bare Ru(0001), surface Ru atom (bonded to 9 Ru, and to C of the adsorbate; level with the adsorbate-free surface's top heavy atom) beside intact adsorbed (benzene)(1,3-cyclohexadiene)ruthenium, coverage 0.99 per nm² by RPBE ΔSCF on r²SCAN+rVV10 geometries (remark: its lab check passed, but had no case like this; partly dissociated, with a bond stretched by over 18%; at best metastable, as a reacted form is lower) → ruthenium 3d5/2 electron binding energy below the Fermi level after calibration against a single experimental peak 279.70 eV, ΔE_B(Ru 3d5/2) relative to the substrate line -0.30 eV